Calculated properties

## diamond cubic Si in Fd-3m, In on Si's site next to a vacancy of Si, charge -1, spin 1, about D3d symmetry, nucleus: Si with 3 Si at 2.35 to 2.39 Å and 1 In at 2.83 Å, with the most spin, mean of 6 alike
PBEsol on HSE06 geometries results
remark: the isotropic part lacks core polarization
²⁹Si isotropic hyperfine coupling constant: -78.2 MHz
A_dip(²⁹Si) (A∥ = A_iso + 2A_dip): -8.00 MHz

## alpha-quartz SiO2, F_O–H_i, charge -1, spin 1/2, about C1 symmetry, nucleus: Si with 3 O at 1.64 to 1.66 Å, 1 H at 1.82 Å and 1 Si at 2.58 Å, with the most spin
PBEsol on HSE06 geometries results
remark: this charge is never the stable one; the isotropic part lacks core polarization
²⁹Si isotropic hyperfine coupling constant: -747 MHz
A_dip(²⁹Si) (A∥ = A_iso + 2A_dip): -34.0 MHz

## 4H-SiC in P6_3mc, hexagonal, V_Si–H_i, 4H polytype, charge -2, spin 1/2, on the quasi-cubic site of Si, about C1 symmetry, nucleus: Si with 4 C at 1.83 to 1.90 Å, 1.83 Å from the atom with the most spin, the higher in isotropic coupling's size of 2 such
PBEsol on HSE06 geometries results
remark: the isotropic part lacks core polarization
²⁹Si isotropic hyperfine coupling constant: 22.0 MHz
A_dip(²⁹Si) (A∥ = A_iso + 2A_dip): 0.23 MHz

## β-Si3N4, C_N–V_N, charge +1, spin 1/2, on the N site with 3 Si at a mean 1.74 Å and the N site with 3 Si at a mean 1.74 Å, about C1 symmetry, nucleus: Si with 3 N at 1.73 to 1.75 Å and 1 C at 1.85 Å, 1.85 Å from the atom with the most spin
HSE06 results
remark: this charge is never the stable one; the isotropic part lacks core polarization
²⁹Si isotropic hyperfine coupling constant: 35.7 MHz
A_dip(²⁹Si) (A∥ = A_iso + 2A_dip): -0.97 MHz